[TASK] MgLa3O in Pm-3m, cubic, neutral vacant oxygen site (Va_O), 40-atom simulation cell: density of states within about 0.4 eV of the Fermi energy = 0.765 states/eV per atom
[revTPSS] 2H-TaS2: density of states within about 0.4 eV of the Fermi energy = 0.625 states/eV per atom
[LDA] BiSb5SeTe8 in P1, triclinic, neutral vacant tellurium site (Va_Te) (site 3 of 8), 30-atom supercell, elemental reference states (remark: doubtful: it includes the strain energy of another functional's geometry): formation energy E_f = 1.89 eV
[r²SCAN] La2Au4Ga3Al in C222, Pd substituting for Au (site 2 of 3), 1 in 12: density of states within about 0.4 eV of the Fermi energy = 0.484 states/eV per atom
[HSE] YLuCu2C2 in Fmmm, orthorhombic: mixing enthalpy with respect to P42/mmc YCuC and P42/mmc LuCuC = 1.696 meV atom⁻¹
[GGA-PBEsol] YZrAs, (100) film, about 8 Å thick (on the ordered crystal's own axes), with Dy for the outermost Y: WF = 3.38 eV
[r²SCAN] TaNbW2 in Pmmm, orthorhombic, neutral vacant niobium site (Va_Nb), 32-atom simulation cell: density of states within about 0.4 eV of the Fermi energy = 0.706 states/eV per atom
[MACE-MPA-0 (machine-learned potential)] TaSi2 in P3212, trigonal, neutral interstitial carbon (C_i), 27-site supercell, μ_Ta at the Ta-rich limit: formation energy E_f = 3.44 eV
[HSE] Tl2PdClBr3 in Amm2, orthorhombic: calculated band-gap energy = 2.04 eV
[TM] Pb6Sn2Se2AsTe5 in Cm, monoclinic, short dopant–dopant distance: calculated widest band gap in the vicinity of the Fermi level = 0.209 eV, calculated energy gap between occupied and unoccupied states = 0.000 eV
[r²SCAN] MgSnP in P4/nmm, (100) surface, 13.1 Å film: γ_surf = 0.51 J/m²
[GGA-PBEsol] Li2CaAg2As2 in R-3m, rhombohedral, neutral vacant silver site (Va_Ag), 28-atom supercell, elemental reference states: formation energy E_f = 0.46 eV
[r²SCAN] CoNb3S6 in P6322, hexagonal, antimony dopant on a niobium site (Sb_Nb) (site 1 of 2), 1 in every 12 substituted: mean distance between the dopant and its 6 nearest neighbours = 2.668 angstrom, per-atom volume change ΔV/V_0 = 2.640 %
[LDA] CaY2In9 in P4/mmm, tetragonal: density of states within about 0.4 eV of the Fermi energy = 0.474 states/eV per atom
[r²SCAN] MgZnPb6S8 in P-1, triclinic (remark: doubtful: it includes the strain energy of another functional's geometry): mixing enthalpy with respect to C2/m MgPb3S4 and C2/m ZnPb3S4 = 1.209 meV atom⁻¹
[r²SCAN] InAl5Sb6 in Pm, monoclinic, lead dopant on an aluminum site (Pb_Al) (site 3 of 5), 1 in every 10 substituted: a = 7.725 angstrom, b lattice parameter = 4.445 angstrom, cell length c = 10.90 angstrom, mean distance between the dopant and its 4 nearest neighbours = 2.949 angstrom, per-atom volume change ΔV/V_0 = 2.823 %